Calculated properties

| crystal | space group | system | method | E(ε) − E(0) [meV atom⁻¹] | mean in-plane normal stress in the tension-positive convention [GPa] |
|---|---|---|---|---|---|
| triclinic C14H4S12 | #2 | (001) plane strained biaxially by -1% | r2SCAN+D3(BJ) | 0.026 | -0.267 |